Formula  Space group  Method  Result
Sr2CdTeO6  P21/c  r2SCAN's harmonic phonons, and in part a learned potential's expansion of a structure that it relaxed and DFT didn't  band-gap ZPR with r2SCAN phonons -479 meV; vibrational correction to the static bandgap at room temperature from r2SCAN lattice dynamics -643 meV; signed slope of the band gap versus temperature near 300 K -0.950 meV/K
zinc-blende BeS  F-43m  r2SCAN's harmonic phonons, and in part a learned potential's expansion of a structure that it relaxed and DFT didn't  band-gap ZPR with r2SCAN phonons -185 meV; vibrational correction to the static bandgap at room temperature from r2SCAN lattice dynamics -228 meV; band gap temperature coefficient near 300 K (r2SCAN phonons) -0.284 meV/K